Computed values

PET-MAD-S 1.6 (machine-learned potential) run on HfZrCS in P-3m1, neutral Hf vacancy, 32-atom cell, from the pure elements finished: energy of formation = 4.0 eV
HSE06 hybrid DFT run on Ge5Si7 in Pm, no. 6, neutral Si vacancy defect (Vac_Si) (site 3 of 7), supercell of 24 atoms, under silicon-rich conditions (remark: doubtful: it includes the strain energy of another functional's geometry) finished: energy of formation = 3.2 eV
HSE06 hybrid DFT run on Ba4GaO in Pmn21, no. 31, neutral Ba vacancy defect (Vac_Ba) (13-fold site), 24-atom cell, μ_i = μ_i(pure element) (remark: doubtful: it includes the strain energy of another functional's geometry) finished: energy of formation = 0.3 eV
MACE-MPA-0 (machine-learned potential) run on cotunnite-type europium dichloride, neutral Eu vacancy defect (Vac_Eu), supercell of 24 atoms, under europium-rich conditions finished: energy of formation = 4.8 eV
rSCAN run on GaAlS3 in R32, no. 155, neutral Ga vacancy defect (Vac_Ga), 40-atom cell, μ_i = μ_i(pure element) (remark: doubtful: it includes the strain energy of another functional's geometry) finished: energy of formation = 5.1 eV
HSE06 hybrid DFT run on ScZrSnC in P-3m1, no. 164, neutral C vacancy defect (Vac_C) (next to 6 Zr), 32-atom cell, μ_i = μ_i(pure element) (remark: doubtful: it includes the strain energy of another functional's geometry) finished: energy of formation = 3.3 eV
DFT (PBEsol) run on Ti8GaC4 in I4/m, no. 87, neutral native C interstitial (C_i), 26-atom cell, μ_i = μ_i(pure element) finished: energy of formation = -0.4 eV
MS2 run on W3Ag in Pm-3m, no. 221, neutral W vacancy defect (Vac_W), supercell of 32 atoms, under tungsten-rich conditions (remark: doubtful: it includes the strain energy of another functional's geometry) finished: energy of formation = 2.7 eV
HSE06 hybrid DFT run on MgZn2Te3 in Cmc21, no. 36, neutral Zn antisite on the Mg site (Zn_Mg), 24-atom cell, μ_i = μ_i(pure element) finished: energy of formation = 0.9 eV
DFT (PBEsol) run on Mg2Sc3GaO8 in Cm, no. 8, neutral Ga antisite on the Sc site (Ga_Sc) (site 1 of 3), 28-atom cell, μ_i = μ_i(pure element) finished: energy of formation = 5.1 eV
DFT-LDA run on Ta2RuNiSi2 in R3m, no. 160, neutral native Si interstitial (Si_i), 24-atom cell, μ_i = μ_i(pure element) (remark: doubtful: it includes the strain energy of another functional's geometry) finished: energy of formation = 1.0 eV
DFT (PBEsol) run on ordered In0.8Ga0.2As0.8Sb0.2 in Cm, no. 8, neutral As vacancy defect (Vac_As) (site 1 of 4), 30-atom cell, μ_i = μ_i(pure element) (remark: doubtful) finished: energy of formation = 2.3 eV